Q: What does SCAN give for neutral Li at an interstitial site (Li_{i}) in MgZn3O4 in Pm (32-atom cell, μi = μi(pure element)) (remark: doubtful: it includes the strain energy of another functional's geometry)?
A: The defect formation energy is 0.22 eV.

Q: What does MACE-MPA-0 (machine-learned potential) give for a neutral Al self-interstitial (Al_{i}) in MgInAlO4 in R3m (28-atom cell, μi = μi(pure element))?
A: The defect formation energy is 3.65 eV.

Q: What does PBE give for a neutral vacant S site (Va_{S}) in Nb4C2PS in P-6m2 (biaxially strained by +2.4% in the (0001) plane, supercell of 32 atoms, pure-element chemical potentials)?
A: The defect formation energy is 2.43 eV.

Task: estimate the PBE result for a neutral O interstitial in In4As3P in P-43m (32-atom cell, from the pure elements).
Answer: defect formation energy -1.46 eV

Q: What does LDA give for neutral O at an interstitial site (O_{i}) in beta-silicon nitride (28-atom supercell, Si-rich conditions) (remark: doubtful: it includes the strain energy of another functional's geometry)?
A: The defect formation energy is 1.15 eV.

Q: What does PBEsol give for a neutral Sc vacancy (site 2 of 2) in YSc4N5 in R-3m (30-atom cell, from the pure elements)?
A: The defect formation energy is 9.86 eV.

Q: What does optB88-vdW give for a neutral vacant Cl site (Va_{Cl}) in barium hydride chloride in P4/nmm (24-atom cell, μi = μi(pure element)) (remark: doubtful: it includes the strain energy of another functional's geometry)?
A: The defect formation energy is 5.60 eV.

Q: What does LDA give for a neutral O vacancy in Ca3GeO in Imma (30-atom cell, from the pure elements) (remark: doubtful: it includes the strain energy of another functional's geometry)?
A: The defect formation energy is 7.18 eV.

Q: What does PBE give for a neutral Ta self-interstitial (Ta_{i}) in bcc tantalum (32-atom cell, μi = μi(pure element)) (remark: doubtful: it includes the strain energy of another functional's geometry)?
A: The defect formation energy is 7.03 eV.

Task: estimate the PBE result for a neutral K vacancy in K2TaNbO6 in Fm-3m (30-atom cell, from the pure elements).
Answer: defect formation energy 4.14 eV

Task: estimate the r²SCAN result for a neutral vacant La site (Va_{La}) in LaIrSi3 in I4mm (25-atom cell, μi = μi(pure element)) (remark: doubtful: it includes the strain energy of another functional's geometry).
Answer: defect formation energy 4.64 eV

Task: estimate the PBE result for a neutral Ga-on-P antisite (next to 1 Al and 3 Ga) in GaAlP2 in R3m (28-atom cell, from the pure elements).
Answer: defect formation energy 2.96 eV

Task: estimate the AM05 result for a neutral vacant Te site (Va_{Te}) (next to 1 Ga and 3 Li) in lithium gallium telluride in R3m (28-atom cell, μi = μi(pure element)) (remark: doubtful: it includes the strain energy of another functional's geometry).
Answer: defect formation energy 0.58 eV

Q: What does vdW-DF give for a neutral Ba vacancy in BaMg4Si3 in P4/mmm (32-atom cell, from the pure elements) (remark: doubtful: it includes the strain energy of another functional's geometry)?
A: The defect formation energy is 2.75 eV.

Q: What does LDA give for a neutral Te-on-W antisite defect (Te_{W}) in WMoSe2Te2 in P3m1 (24-atom cell, μi = μi(pure element)) (remark: doubtful: it includes the strain energy of another functional's geometry)?
A: The defect formation energy is 3.29 eV.

Q: What does LDA give for a neutral Se-on-Te antisite defect (Se_{Te}) in Al2TeSe in R3m (52-atom cell, μi = μi(pure element)) (remark: doubtful: it includes the strain energy of another functional's geometry)?
A: The defect formation energy is -0.77 eV.